Compound & Symmetry & System & Method & Remark & Result \\
\hline
Ti3NbAl2C2 & P3m1 & neutral Al vacancy (next to 6 Al, 3 Nb and 3 Ti), 32-atom cell & DFT-LDA & - & mean outward shift of the defect site's first shell of neighbours -0.003 Å; largest shift of a host atom 0.055 Å \\
hafnium titanate (HfTiO4) & P21, No. 4 & (001) surface, 15.1 Å film & MS2 & - & theoretical smallest direct gap 2.882 eV \\
aluminium nitride (AlN) & - & sheet & DFT-LDA & - & ionization potential 5.63 eV \\
NbMoRu6 & P4/mmm & neutral Nb vacancy, under +2% of biaxial strain in the (001) plane, 32-atom cell & DFT (PBE) & - & mean outward shift of the defect site's first shell of neighbours -0.053 Å; largest shift of a host atom 0.091 Å \\
Ge3Si3N8 & C2, No. 5 & neutral interstitial O atom, 28-atom cell, from the pure elements & MS2 & doubtful: it includes the strain energy of another functional's geometry & formation energy 1.04 eV \\
In3AlAs4 & Cm, No. 8 & (010) surface, 8.4 Å film & HSE06@PBE & - & theoretical band gap 1.71 eV \\
YAl3F12 & Im-3m, No. 229 & - & HSE06@PBE & - & theoretical band gap 9.47 eV \\
AuGa & Pnma, No. 62 & (001) surface, 12.9 Å film & DFT (PBEsol) & doubtful: it includes the strain energy of another functional's geometry & surface energy 1.05 J/m² \\
CsRb4Ca2As3 & I4/mmm, No. 139 & neutral As vacancy defect (4-fold site), 30-atom cell & DFT (PBE) & - & mean outward shift of the defect site's first shell of neighbours 0.114 Å; largest shift of a host atom 0.119 Å \\
WMoN2 & P63/mmc, No. 194 & substitutional Sb impurity at the W site, 1 in 8 & DFT (PBE) & doubtful: it includes the strain energy of another functional's geometry & substitution energy 5.05 eV \\
rock-salt chromium(III) nitride & - & (110) surface, 8.6 Å film & DFT (PBEsol) & not the ground state; doubtful: the cells may be in different spin or electronic states, so their differences needn't come from the stated change & work function 4.74 eV \\
Ga2Al3As5 & - & (100) film, about 8 Å thick ({110} on the underlying cubic axes) & vdW-DF & - & ionization potential 5.26 eV \\
AgInCl4 & P-1, No. 2 & - & DFT-LDA & doubtful & hole mass (harmonic mean over directions) 2.796 m_e \\
Pt3Au2Cu & C2/m & - & DFT (PBE) & - & volume 15.8 Å³ per atom \\
Heusler CuAuZn2 & Fm-3m & - & revPBE & doubtful: it includes the strain energy of another functional's geometry & energy of mixing from CuZn and AuZn in the Pm-3m structure 8.747 meV/atom \\
AgSbBr4 & P2/m & sheet, 2 layers & PBE0@PBE & - & electron affinity 4.05 eV \\